DFT results

the reaction Al(CH3CH(CH2)CH3)2Cl* → Al(CH3CH(CH2)CH3)Cl* + CH3CH(CH2)CH3* on Al-terminated Al3Ta(110) by rev-vdW-DF2 -> stretched Al-C bond length in the TS geometry (bond breaking) 2.45 angstrom, magnitude of the TS imaginary frequency with the slab atoms held fixed 51 cm⁻¹, transition-state net Bader charge of the adsorbate -0.91 e, zero-point energy correction to the forward activation energy 0.02 eV
unsupported 4-cation-layer (011) slab cleaved from ferroelectric o-Hf₀.₅Zr₀.₅O₂ (Pca21), polar axis c, Hf and Zr in alternate planes, 1×2 cell, with 1 × (O²⁻ added on the positive face and O²⁻ taken off on the negative face) per 75 Å² cell, faces named by its polarization as cut by PBEsol on r2SCAN+rVV10 geometries (remark: not checked against measurements; the film left that phase as it relaxed, and what it became depends on the search) -> slab energy in excess of the bulk crystal divided by the total area of both surfaces 1.370 J/m^2, ΔE_tot w.r.t. the bulk P21/c phase 856.3 meV per cation, total-energy difference from the pristine slab per charge pair introduced at the surfaces (negative = stabilizing) -2.807 eV, vacuum level (VL) offset of the +P face with respect to the −P face 0.68 eV
RbTe2O6 in Fd-3m, r2SCAN structure by r2SCAN+SOC (remark: its Fermi surface is small, so slight doping could change this greatly) -> resistivity–mean free path product, constant-λ approximation 153 ×10⁻¹⁶ Ω m²
gas-phase dissociative ionization e⁻ + MgCl(NEt2) → Mg(NEt2)⁺ (rearranged) + Cl + 2 e⁻ by ωB97M-V//ωB97X-D3(BJ) (remark: not checked against measurements) -> thermochemical onset at 0 K 11.47 eV
reaction Cu(acac)2* → Cu(CH3C(O)CHC(CH2)O)(acac)* + H* on Al-terminated θ-CuAl2(001) precovered with 3.8 CH3 per nm², 1.83 nm² cell, acac: acetylacetonate by harmonic transition-state theory on rev-vdW-DF2 (remark: this method missed its lab check on clean surfaces' barriers; the surface itself rearranges; the search may have missed a lower arrangement of the layer; may be too fast, as any rise to the separated fragments isn't counted) -> log10 of the probability of reaction per impinging gas molecule at 300 °C, provided the layer does not block it 0.0
Zr(NEtMe)4 adsorbed on amorphous SiO2 with 4.1 Si-CH3 per nm², coverage 0.69 per nm², intact by r2SCAN+rVV10 (remark: one small patch, and a learned potential made the glass) -> shortest nonbonded Zr···H distance between adsorbate Zr and surface H 3.41 angstrom, largest change in Zr-N bond length on adsorption -0.010 angstrom
amorphous In-Ga-Zn-O (In:Ga:Zn = 2:2:1), Ga atom (neighbours O at 1.84, 1.92, 1.95, 2.02 and 2.17 Å; nearest metal Zn at 3.08 Å; 2.49 Å from the defect) at interstitial H (charge +1; as a hydroxyl; nearest metals Ga at 2.5 Å, Zn at 2.6 Å, In at 2.8 Å, In at 2.8 Å and In at 3.0 Å) by r²SCAN (remark: not checked against measurements; a learned potential made the glass; without the cell's charged background, about 0.2 eV higher per unit of positive charge; with the core hole its sign may differ) -> initial-state gallium 1s core-electron binding energy minus its mean value in the film without defects 0.45 eV, Ga 1s binding energy shift without final-state effects, relative to the same atom in the absence of the defect 0.51 eV
reaction Ti(CH3CH(CH2)CH3)Cl3* → Ti(CH3C(CH2)CH3)Cl3* + H* on Al-terminated γ-TiAl(110) by harmonic transition-state theory on rev-vdW-DF2 (remark: this method missed its lab check on barriers; further bonds break past the saddle) -> log10(kf/s⁻¹) at 200 °C 6.4, log10(kf/s⁻¹) at 300 °C 7.6, log10(kf/s⁻¹) at 400 °C 8.4, log10 kb (s⁻¹ per site, unit coverages) at 300 °C 8.3
Si•(Si₂Ge) dangling bond near the HfO₂/SiO₂/Si₀.₅Ge₀.₅(001) interface with the Si₀.₅Ge₀.₅ held to the Si in-plane lattice, 0.6 Å into the Si0.5Ge0.5 from interface 4, the lower (001) face of Si0.5Ge0.5 against SiO2, total charge 0, reaction: Si• + H2 → Si-H + H by HSE (remark: one path at one site in one model; the released atom ends up bonded, not free; this method missed its lab check) -> ΔEIS vs. DB⁰ + H₂(g) 0.33 eV, reaction energy from isolated reactants to isolated products 1.23 eV
bare Mo(110), full inhibitor layer of phenylphosphonic acid (bound by PhPO3H2 → PC6H6O3* + ½ H2), 1.54 nm² cell, 2.0 molecules per nm² by optB88-vdW//r2SCAN+rVV10 (remark: r2SCAN+rVV10 missed its lab check on layers' densities and losses) -> reaction energy per molecule, averaged over the layer -4.80 eV, reaction energy for reinstating the most weakly bound molecule in the layer -5.00 eV
InGaZnO₄ in a low-density amorphous state at 5.24 g/cm³, In atom (with a share of the trapped electrons; neighbours O at 2.06, 2.14 and 2.17 Å; nearest metal In at 2.84 Å; 1.57 Å from the defect) at an O vacancy holding one H (charge -1; as H on metal; the missing O was bonded to 2 In and 1 Zn; nearest metals In at 1.6 Å, In at 1.8 Å, Zn at 2.2 Å, Zn at 2.6 Å and In at 3.4 Å) by r²SCAN (remark: such values missed their lab check, which had only other elements; a learned potential made the glass; metals trap two of the electrons, and in HSE06 such forms are almost never as stable as charge +1) -> ¹¹⁵In quadrupolar coupling constant C_Q 294 MHz, asymmetry parameter of the nuclear quadrupole interaction 0.30
(325̄4) twin boundary in WC-type MoP by GGA-PBEsol (remark: not checked against measurements) -> work of separation (W_sep) 3.09 J/m^2
clean GaAs(001)-β2(2×4), strained by −3.0% in its plane, reaction 2 As (top layer) → As2(g) + a dimer vacancy (desorption of a group V dimer) at the two atoms of one dimer (bare As and bare As), top dimer, 2.40 nm² surface cell by HSE06-D3(BJ)//r2SCAN+rVV10 (remark: not checked against measurements; for the first to leave a perfect terrace) -> net reaction energy to the desorbed, separated products 3.92 eV
gas-phase dissociative ionization e⁻ + NHtBu → tBu + NH⁺ + 2 e⁻, parent molecule: tert-butylaminyl radical by ωB97M-V//ωB97X-D3(BJ) (remark: not checked against measurements; a ground state's spin is unsure) -> thermochemical onset at 0 K 16.74 eV
gas-phase electron–MoCl(OH) collision process yielding the Mo(OH)⁺ fragment ion, a neutral Cl atom and 2 free electrons by r2SCAN-D4//ωB97X-D3(BJ) (remark: not checked against measurements) -> thermochemical onset at 0 K 11.99 eV
surface reaction Co(cyclo[CCHCHCHCH])(CO)₂(ads) → Co(CO)₂(ads) + cyclo[CCHCHCHCH](ads) on CoAl(110) with Al/Co termination by rev-vdW-DF2 (remark: this method missed its lab check; no saddle, and the path may rise further) -> forward barrier on the proposed reaction coordinate, measured from the adsorbed reactant 1.41 eV